{"formula": "tetragonal YRhIrGa2", "sg": "I-4m2", "xc": "r2SCAN meta-GGA", "nearest neighbours (Ir–Ga) [Å]": 2.45, "nearest neighbours (Rh–Ga) [Å]": 2.45, "nearest neighbours (Y–Ga) [Å]": 3.24}
{"formula": "tetragonal BaYCuFeO5", "sg": "P4mm", "xc": "HSE06 hybrid DFT", "calculated band gap [eV]": 2.72}
{"formula": "monoclinic La2Zr2O7 (lanthanum zirconate)", "sg": "C2/m", "xc": "r2SCAN meta-GGA", "mean electron effective mass [electron masses]": 0.56}
{"formula": "monoclinic EuVSi2O7", "sg": "C2", "xc": "r²SCAN+U", "field gradient Vzz (V) [×10²¹ V/m²]": -5.42, "field gradient's asymmetry (V)": 0.39, "quadrupole coupling size (V) [MHz]": 6.81, "highest NQR line (V) [MHz]": 1.44, "field gradient Vzz (Si) [×10²¹ V/m²]": -2.85, "field gradient's asymmetry (Si)": 0.92}
{"formula": "full-Heusler Ni2HfSn", "xc": "r2SCAN meta-GGA", "absorption of a small sphere in water (400 to 700 nm) [μm²/μm³]": 11, "absorption of a small sphere in water (700 to 1350 nm) [μm²/μm³]": 6.5}
{"formula": "monoclinic Co2MnSe6", "sg": "C2/m", "xc": "r²SCAN+rVV10", "bulk modulus [GPa]": 47}
{"formula": "Hf10Ga6C", "sg": "P-31m", "xc": "r2SCAN meta-GGA", "states at the Fermi level per eV per atom of its element (Hf 5d)": 0.91, "states at the Fermi level per eV per atom of its element (Ga 4s)": 0.008, "states at the Fermi level per eV per atom of its element (Ga 4p)": 0.16, "states at the Fermi level per eV per atom of its element (C 2p)": 0.13}
{"formula": "monoclinic Ca2PtZn2", "sg": "C2/m", "xc": "r2SCAN meta-GGA", "shear modulus [GPa]": 18.1, "Young's modulus [GPa]": 48.3, "Poisson ratio": 0.33, "density [g/cm³]": 5.99, "hydrostatic bulk modulus [GPa]": 47.0, "universal anisotropy index": 1.4}